tetragonal ordered In₀.₅Al₀.₅Se (I4/mcm), Cl(Se), sublattice concentration 1/16 | PET-OMat-S (machine-learned potential) | substitution energy: -0.6 eV
Ni2AuIn2 (P3m1), Pd substituting for Au (6-fold site), 1 in 6 | r2SCAN+SOC | substitution energy: 0.0 eV
WC-type molybdenum monocarbide, Ga(Mo), sublattice concentration 1/18 | PET-MAD-S 1.6 (machine-learned potential) | substitution energy: 3.3 eV
monoclinic PbCO₂Cl (C2/m), B(C), sublattice concentration 1/8 | MACE-MPA-0 (machine-learned potential) | substitution energy: -1.5 eV
β-moly disilicide (P6₂22), Cd(Si), sublattice concentration 1/18 | r²SCAN | substitution energy: 2.3 eV
B2 CaHg, Ga(Hg), sublattice concentration 1/16 | SevenNet-0 (machine-learned potential) | substitution energy: 0.2 eV
tetragonal Pd₂MnTe₄ (I4₁/amd), Sb(Te), sublattice concentration 1/16 | BEEF-vdW (remark: doubtful: it includes the strain energy of another functional's geometry) | substitution energy: 0.2 eV
trigonal Ti₁₀Ge₇ (P3̄1m), substitutional vanadium impurity at the Ti site (site 2 of 3), sublattice concentration 1/20 | MACE-MPA-0 (machine-learned potential) | substitution energy: 0.4 eV
rhombohedral Sb₂Se₂Te (R3m), Ir(Sb) (next to 6 Se), sublattice concentration 1/14 | rVV10 | substitution energy: 0.8 eV
Sc5Ge3 (Fmmm), Zr substituting for Sc (14-fold site), 1 in 20 | HSE06 | substitution energy: 0.4 eV
tetragonal Mg₂Pd₅P₂ (P4/mmm), Au(Pd) (14-fold site), sublattice concentration 1/20 | HSE06 | substitution energy: 0.6 eV
tetragonal ZrPd₅As (P4/mmm), Ta(Zr), sublattice concentration 1/4 | r²SCAN | substitution energy: 1.8 eV